{"formula": "MgPdGa", "sg": "#14", "xc": "GAM", "remark": "doubtful: it includes the strain energy of another functional's geometry", "formation energy [eV per atom]": -0.3}
{"formula": "Ti2CoSb", "sg": "#11", "case": "with the lattice vectors of Zr2CoSb", "xc": "GGA-PBEsol", "θD from elastic constants [K]": 297.3}